crystal	space group	method	calculated smallest direct gap [eV]	experimental value
orthorhombic AgInSe2	Pna21	r²SCAN+rVV10	0.488	AgInSe2 (I-42d): band gap = 1.2 eV